Relaxed structures from a DFT study of a Ge vacancy near the interface of HfO2/SiO2 on Si0.75Ge0.25(001) strained to Si

They can include metastable forms and reference structures, such as a clean host or a free molecule. Learned potentials proposed many of the starting structures, and made any amorphous part.

A periodic cell (Ge43H8Hf66O260Si200, charge -2), relaxed in HSE06:
577
Lattice="10.8885 10.8885 0 -10.8885 10.8885 0 1.0626 -0.3853 38.1647" pbc="T T T"
O -8.051 13.618 0.032
O -2.597 8.139 0.135
O 2.813 13.676 0.097
O -2.579 19.03 0.128
Si -1.455 9.291 0.243
Si -1.427 20.173 0.229
Si 1.987 7.053 0.323
Si 4.059 9.374 0.296
Si -6.854 14.724 0.26
Si 4.022 14.768 0.253
Si 1.576 1.742 0.359
Si -3.735 7.028 0.435
Si 1.581 12.641 0.352
Si -3.685 17.879 0.42
Si 2.026 18.096 0.352
Si -1.778 3.578 0.522
Si -6.876 9.621 0.544
Si 7.481 12.696 0.523
Si -1.852 14.407 0.536
Si -3.579 12.703 0.632
Si 0.222 8.139 1.507
Si 0.223 19.052 1.541
Si 3.025 5.462 1.644
Ge 5.576 8.168 1.649
Ge 2.817 10.939 1.552
Si 5.653 13.666 1.633
Si 3.057 16.445 1.641
Ge -2.624 5.409 1.738
Ge -5.331 8.249 1.691
Si -2.463 10.946 1.675
Si 8.501 10.944 1.658
Ge -2.581 16.283 1.739
Ge 0.072 2.809 1.773
Si -5.426 13.639 1.833
Ge 0.02 13.638 1.766
Ge -8.099 11.19 1.903
Si 4.286 12.248 2.943
Si -1.066 6.752 2.959
Si -9.414 9.531 3.017
Si 1.511 9.507 2.973
Ge 7.012 9.601 2.975
Ge 1.533 15.112 2.974
Si -1.076 17.664 2.959
Ge 1.798 3.944 3.087
Si -3.979 4.085 3.148
Si -6.557 6.814 3.138
Si 4.331 6.751 3.092
Ge -4.001 9.733 3.068
Si -3.99 14.995 3.11
Si -1.086 1.284 3.159
Si -1.153 12.166 3.183
Si -7.268 12.89 3.758
Ge -2.521 8.172 4.336
Si 2.912 8.159 4.346
Ge 2.915 13.622 4.337
Ge -2.491 19.022 4.345
Si -2.525 2.691 4.406
Si 0.285 5.384 4.355
Si -7.989 8.21 4.392
Si 5.605 10.913 4.376
Si -5.504 11.139 4.443
Si -2.578 13.594 4.422
Si 0.19 16.385 4.443
Si -5.242 5.464 4.524
Si -10.632 10.838 4.518
Si 0.245 10.826 4.463
Si -5.252 16.314 4.523
Si -6.626 14.692 5.494
Si -9.063 12.243 5.571
Si -1.1 4.049 5.741
Si 1.584 6.766 5.699
Si 4.277 9.514 5.747
Si 6.982 12.24 5.732
Si -3.826 6.801 5.823
Si -6.59 9.533 5.797
Si -1.13 9.471 5.763
Si -3.91 12.218 5.772
Si 1.581 12.24 5.785
Si -1.169 14.959 5.766
Si 4.25 14.976 5.774
Si -3.859 17.688 5.808
Si 1.566 17.728 5.752
Si -1.162 20.389 5.771
Si 0.339 2.645 7.009
Ge 2.961 5.285 6.968
Si -2.442 5.422 7.135
Ge 0.214 8.078 7.129
Si 5.654 8.161 7.144
Ge -2.511 10.847 7.12
Si -7.945 10.899 7.147
Si 2.963 10.905 7.141
Ge 8.345 10.863 7.126
Ge -5.27 13.595 7.118
Si 0.204 13.6 7.145
Ge 5.613 13.584 7.124
Si -5.217 8.158 7.159
Si -2.485 16.338 7.162
Ge 2.9 16.347 7.155
Ge 0.175 19.02 7.167
Si -1.081 1.339 8.428
Si 4.312 6.697 8.423
Si 1.572 4.042 8.462
Ge -3.87 4.09 8.51
Si -6.558 6.784 8.529
Ge -9.317 9.544 8.537
Si -3.866 9.502 8.546
Ge 1.573 9.523 8.506
Si 6.998 9.505 8.544
Si -6.586 12.221 8.547
Si -1.142 12.22 8.505
Ge -3.893 14.982 8.525
Si 1.54 14.965 8.535
Si -1.145 6.755 8.569
Si 4.295 12.229 8.561
Si -1.165 17.66 8.584
Si 2.957 2.754 9.86
Si -5.245 5.431 9.921
Si 0.24 5.389 9.888
Si 5.625 5.44 9.913
Ge -7.917 8.141 9.937
Si -2.512 8.144 9.915
Ge 2.981 8.088 9.868
Si 8.358 8.157 9.924
Si -5.192 10.886 9.909
Si 0.158 10.851 9.883
Si 5.689 10.884 9.914
Si 11.034 10.865 9.886
Ge 8.407 13.541 9.879
Ge -2.525 13.552 9.925
Si 2.949 13.649 9.88
Si 0.208 16.308 9.937
Si 1.56 1.365 11.098
Si 1.559 12.242 11.104
Si -1.163 4.073 11.233
Si 4.372 9.493 11.23
Si 4.309 4.077 11.322
Si -3.894 6.796 11.254
Si 1.576 6.758 11.278
Si 6.976 6.8 11.252
Si -6.504 9.526 11.263
Si -1.183 9.507 11.324
Si 9.696 9.52 11.326
Si 7.028 12.201 11.349
Si -1.182 14.965 11.262
Si 4.317 14.968 11.331
Si 1.571 17.663 11.311
Si -3.881 12.196 11.374
Ge 0.181 2.624 12.517
Ge 2.962 10.934 12.464
Ge -7.927 10.961 12.479
Ge 0.178 13.509 12.521
Ge -2.541 5.435 12.645
Si 0.22 8.134 12.64
Si 2.985 5.5 12.675
Ge -5.193 8.155 12.724
Ge 5.686 8.157 12.723
Si -5.225 13.59 12.734
Si 5.678 13.584 12.722
Ge -2.562 16.333 12.658
Si 2.987 16.389 12.685
Si 0.209 19.041 12.656
Si -2.541 10.828 12.774
Si 8.342 10.835 12.776
Si 1.645 9.548 13.846
Ge 1.57 4.044 13.859
Si -9.241 9.563 13.852
Ge 1.572 14.928 13.862
Si -1.142 6.813 14.037
Si -6.599 12.192 14.046
Si -1.114 12.172 14.042
Si 4.295 12.178 14.023
Si 9.775 12.176 14.04
Si -1.15 17.707 14.043
Si -3.906 14.962 14.13
Si 6.993 14.961 14.118
Si 4.239 6.882 14.164
Si 4.245 17.773 14.167
Ge -3.844 9.487 14.322
Ge 7.038 9.491 14.32
Si 2.643 2.471 15.209
Si 0.023 5.177 15.197
Si 2.649 13.348 15.199
Si 0.02 16.065 15.193
Si 0.555 0.151 15.272
Si -2.177 2.941 15.29
Si -7.624 8.747 15.326
Si 3.263 8.743 15.326
Si 0.556 11.029 15.266
Si -2.181 13.827 15.29
Si -5.029 5.727 15.419
Si 5.85 5.731 15.427
Si -5.825 10.392 15.361
Si 5.059 10.391 15.36
Si -2.625 7.795 15.601
Si 8.257 7.798 15.605
O 1.569 1.351 15.721
O 1.582 12.221 15.708
O -1.077 4.072 15.772
O -1.079 14.959 15.768
O -3.805 6.708 15.876
O 7.072 6.716 15.881
H 0.773 5.786 16.317
H 0.771 16.674 16.312
O 3.063 3.262 16.568
O -2.72 13.07 16.641
O 8.166 13.076 16.64
O 3.069 14.133 16.561
O 0.315 10.223 16.684
O 0.314 21.117 16.688
O 2.493 8.638 16.811
H -5.586 10.815 16.772
H 5.293 10.825 16.768
O 5.15 16.247 16.847
O 2.493 19.529 16.811
O 5.138 5.37 16.855
O -1.977 8.039 17.103
O -1.982 18.93 17.107
Si 1.289 9.347 17.655
Si 1.289 20.238 17.655
Si 2.596 3.358 18.105
Si -3.016 13.585 18.139
Si 7.873 13.582 18.142
Si 2.597 14.242 18.097
O -4.405 14.41 18.069
O 6.481 14.401 18.084
O 1.08 3.966 18.235
O -0.837 5.897 18.174
O 1.08 14.851 18.225
O -0.834 16.786 18.172
Si -1.086 7.486 18.344
Si -5.566 15.514 18.262
Si 5.323 15.511 18.259
Si -1.086 18.375 18.344
O 0.345 8.236 18.359
O 0.344 19.126 18.358
O -1.653 3.453 18.631
O -1.653 14.343 18.628
O 3.834 4.192 18.772
Si -0.377 4.47 18.799
O -8.927 10.248 18.827
O 1.96 10.249 18.826
O -8.221 12.778 18.751
O 2.668 12.778 18.752
O 3.831 15.082 18.762
Si -0.375 15.357 18.795
O -3.4 12.367 19.108
O 7.497 12.355 19.103
O -4.953 5.553 19.442
O 5.941 5.551 19.445
Si -8.836 11.625 19.674
Si 2.052 11.624 19.674
O -1.854 7.744 19.783
O -1.854 18.63 19.784
O 0.547 1.238 20.047
O 0.548 12.127 20.049
O -4.232 10.071 20.135
O 6.657 10.067 20.137
O -0.173 4.692 20.377
Si -3.363 11.43 20.406
Si 7.527 11.426 20.407
O -0.17 15.577 20.374
O -1.776 11.128 20.635
O 9.113 11.123 20.638
Si -4.519 5.178 20.956
O -7.98 11.454 21.03
O 2.909 11.453 21.029
Si -4.515 16.065 20.96
Si -0.506 1.014 21.223
O -3.079 4.527 21.25
Si -0.506 11.905 21.224
O -3.075 15.414 21.253
Si -1.693 7.977 21.379
Si -1.691 18.864 21.379
Hf -4.9 8.788 21.453
Hf 5.99 8.786 21.456
O -5.623 15.048 21.601
O 5.264 15.047 21.599
O -4.528 6.649 21.659
O 6.364 6.649 21.661
O 3.237 5.76 21.838
O -0.542 8.937 21.793
O -3.839 12.102 21.787
O 7.049 12.1 21.787
O 3.237 16.648 21.839
O -0.538 19.824 21.79
Hf -1.185 4.453 21.983
O -6.744 8.227 22.047
O 4.144 8.227 22.041
Hf -1.179 15.342 21.982
O -0.862 2.4 22.063
O -0.86 13.29 22.065
O -1.58 6.562 22.224
O -3.046 8.543 22.19
O 7.846 8.542 22.193
O -1.577 17.451 22.226
O 2.841 3.149 22.336
O 1.55 7.705 22.322
O 2.841 14.035 22.335
O 1.55 18.591 22.323
Si 3.876 4.37 22.36
Si 3.875 15.257 22.36
O 0.156 0.273 22.505
Si 3.01 7.191 22.539
O 0.154 11.162 22.506
Si 3.01 18.077 22.541
O -5.474 10.249 22.737
O 5.416 10.247 22.741
Hf -7.769 11.923 22.936
Hf 3.12 11.924 22.935
O 0.376 4.801 23.313
Hf 0.692 9.235 23.302
O 0.379 15.688 23.316
Hf 0.692 20.121 23.301
O -8.299 9.956 23.45
Hf -3.321 6.627 23.481
O 2.591 9.957 23.451
Hf -3.318 17.515 23.483
Hf -4.32 11.738 23.678
Hf 6.569 11.737 23.68
O -6.01 12.82 23.729
O 4.877 12.817 23.731
O 1.574 1.822 23.887
O 1.577 12.71 23.89
O 3.831 4.601 24.014
O -4.43 5.007 23.992
O 3.83 15.486 24.015
O -4.427 15.896 23.992
Hf -0.461 1.543 24.117
O -2.046 4.863 24.11
Hf -0.46 12.432 24.121
O -2.043 15.751 24.111
O 3.344 7.213 24.21
O -5.016 7.605 24.207
O 5.874 7.606 24.207
O -2.491 12.869 24.165
O 8.396 12.87 24.163
O 3.343 18.098 24.213
Hf 1.832 3.831 24.343
Hf -6.449 9.193 24.289
Hf 4.439 9.194 24.294
Hf 1.833 14.719 24.348
O 0.562 7.829 24.831
O 0.564 18.715 24.831
Hf -0.476 6.032 24.893
O -2.174 7.437 24.939
O -0.254 10.614 24.907
O 10.629 10.611 24.901
Hf -0.475 16.919 24.898
O -2.172 18.323 24.944
O -4.679 10.159 25.055
O 6.21 10.159 25.06
Hf 5.034 5.918 25.157
O -7.188 11.222 25.228
O 3.7 11.22 25.236
Hf -3.4 14.495 25.183
Hf 7.487 14.496 25.182
Hf 5.032 16.806 25.159
O 0.105 3.064 25.424
O 0.108 13.952 25.43
O 1.365 5.486 25.618
O 1.367 16.372 25.623
O -4.325 12.569 25.683
O 6.563 12.569 25.684
Hf -6.363 13.076 25.866
Hf 4.525 13.075 25.869
O 2.704 3.007 26.055
O 2.704 13.896 26.063
O -5.315 14.896 26.095
O 5.573 14.896 26.096
Hf 2.147 7.317 26.181
O -7.19 8.776 26.189
O 3.699 8.775 26.192
Hf 2.149 18.203 26.184
O -4.202 6.273 26.494
O 6.687 6.271 26.496
O 3.744 6.027 26.672
O -2.29 9.772 26.683
O 8.6 9.766 26.686
O 3.747 16.914 26.679
O -1.113 6.003 26.769
O -1.11 16.888 26.774
Hf -2.595 7.584 26.942
Hf 8.294 7.579 26.949
Hf 6.818 10.648 26.922
Hf -4.073 10.653 26.916
O 1.447 0.774 27.016
O 1.274 9.125 27.041
Hf -0.371 10.429 26.965
Hf 10.518 10.43 26.959
O 1.45 11.663 27.03
O 1.272 20.01 27.039
O -2.913 3.76 27.074
Hf -7.88 10.472 27.075
Hf 3.01 10.471 27.082
O -2.913 14.644 27.076
O -0.972 1.458 27.209
O -0.967 12.346 27.215
Hf 0.928 2.712 27.332
Hf 0.93 13.601 27.339
O -6.203 11.787 27.504
O 4.684 11.791 27.511
O -4.397 8.833 27.721
O 6.493 8.831 27.728
Hf -4.385 4.926 28.067
Hf -4.384 15.809 28.068
O 1.937 6.906 28.233
O -0.92 7.942 28.18
O 1.942 17.796 28.238
O -0.923 18.822 28.189
O -3.636 12.038 28.341
O 7.25 12.037 28.344
O -0.512 3.922 28.362
O -0.512 14.807 28.368
O 2.235 3.787 28.48
Hf 8.865 13.392 28.549
O 2.233 14.678 28.494
Hf -2.023 13.39 28.555
O -5.985 14.581 28.636
O 4.902 14.583 28.638
Hf 3.373 5.47 28.663
O -2.873 6.189 28.709
Hf 3.375 16.359 28.675
O -2.872 17.068 28.712
Hf -0.941 5.864 28.917
Hf -0.94 16.747 28.925
O -5.673 6.407 29.016
O 5.211 6.404 29.011
O -8.13 9.734 29.039
O 2.763 9.725 29.047
O -0.276 10.332 29.04
O 10.611 10.33 29.032
Hf 0.821 19.4 29.148
Hf 0.822 8.514 29.151
Hf -5.297 12.779 29.375
Hf 5.586 12.779 29.373
O 0.905 1.874 29.51
O 0.906 12.763 29.53
Hf -5.121 8.349 29.555
Hf 5.759 8.341 29.562
O -3.594 14.36 29.578
O 7.293 14.363 29.574
O -5.484 10.508 29.814
O 5.401 10.5 29.817
O -7.17 12.413 30.045
O 3.72 12.409 30.059
O 0.167 6.939 30.272
O 0.173 17.822 30.276
Hf 2.337 2.977 30.37
O -1.634 12.757 30.438
O 9.259 12.765 30.431
Hf 2.34 13.865 30.384
O 2.873 5.11 30.536
O 7.373 8.22 30.537
O -3.511 8.255 30.541
O 2.885 15.993 30.553
Hf -7.284 10.39 30.684
Hf 3.608 10.378 30.695
Hf 10.881 11.376 30.749
Hf -0.009 11.375 30.763
O -1.354 4.656 30.914
O -1.346 15.538 30.926
O -6.486 8.5 31.039
O 0.879 20.248 31.05
O 4.406 8.493 31.059
O 0.879 9.361 31.057
O -5.043 13.388 31.409
O 5.841 13.397 31.407
Hf -2.966 14.128 31.583
Hf 7.921 14.137 31.573
O 1.931 0.86 31.746
O 1.046 3.688 31.831
O 1.937 11.74 31.761
O 1.054 14.573 31.848
Si -0.32 4.5 32.138
Si -3.178 8.418 32.113
Si 7.71 8.407 32.105
O 3.5 3.394 32.213
O -3.83 4.929 32.245
O 3.499 14.278 32.238
Si -0.314 15.383 32.151
O -3.83 15.814 32.24
Hf 0.264 7.871 32.331
Hf 0.27 18.755 32.325
O 2.39 7.217 32.422
O -1.725 7.838 32.355
O 9.869 10.993 32.439
O 2.395 18.104 32.416
O -1.72 18.731 32.353
O -3.417 9.952 32.526
O 7.465 9.95 32.483
O -1.016 10.999 32.46
Hf 2.506 5.189 32.633
Si -6.071 13.494 32.681
Si 4.822 13.49 32.683
Hf 2.515 16.082 32.655
O 0.343 5.816 32.777
O -7.697 9.851 32.831
O -3.085 12.591 32.803
O 7.8 12.591 32.782
O 0.351 16.699 32.794
O -4.395 7.594 32.903
O 6.501 7.591 32.914
O 3.2 9.842 32.857
O -6.655 12.007 33.01
O 4.245 12.002 33.021
O 4.725 5.959 33.108
Hf -6.831 7.97 33.107
Hf 4.045 7.954 33.141
Si -2.479 11.143 33.133
Si 8.401 11.138 33.095
Si -8.166 11.372 33.144
O 4.721 16.85 33.1
O -1.144 3.6 33.239
Si 2.734 11.365 33.154
O -1.137 14.474 33.247
Si -4.521 5.946 33.258
Si 6.374 5.941 33.259
O -5.482 14.207 34.013
O 5.422 14.197 34.018
O 0.267 8.728 34.109
O 0.291 19.608 34.103
O 1.891 0.791 34.447
O 1.908 11.674 34.463
O 2.423 5.22 34.579
O 2.479 16.146 34.61
O -3.72 5.855 34.667
O 8.248 10.957 34.711
O -3.695 16.736 34.658
O -2.624 10.969 34.753
Si -0.928 3.436 34.912
Si -0.923 14.313 34.92
O 3.4 7.616 34.979
O 3.427 18.575 34.955
O 0.598 2.884 35.226
O 0.614 13.77 35.228
O -1.294 4.91 35.446
O -1.648 7.465 35.407
O -2.116 13.385 35.438
O 8.766 13.386 35.412
O -1.261 15.796 35.439
O -1.617 18.344 35.399
O 3.457 2.534 35.454
O 3.471 13.42 35.477
Si -0.132 19.031 35.548
Si 1.934 1.947 35.606
Si -2.431 6.069 35.65
Si 2.422 6.458 35.62
Si -0.16 8.149 35.552
O -4.727 12.435 35.622
Si 1.943 12.838 35.605
Si -5.805 13.671 35.551
Si 5.097 13.673 35.551
Si -2.403 16.948 35.637
Si 2.479 17.412 35.62
Si 7.789 12.123 35.734
O 6.177 12.443 35.661
Si -3.119 12.137 35.767
O 0.916 6.992 35.874
O 0.956 17.887 35.886
O -0.109 9.212 36.799
O -5.451 14.643 36.796
O 5.426 14.659 36.8
O -0.084 20.098 36.789
O 1.848 1.238 37.043
O 1.865 12.133 37.049
O 2.818 5.877 37.074
O -3.068 6.019 37.134
O -3.031 16.886 37.12
O 2.965 16.933 37.084
H 5.766 9.561 37.247
O 8.102 11.667 37.232
H -0.25 3.602 37.347
O -2.878 11.725 37.291
H -0.331 14.365 37.34
H -5.193 9.862 37.508
O 4.003 7.901 37.983
O -6.936 8.163 38.154
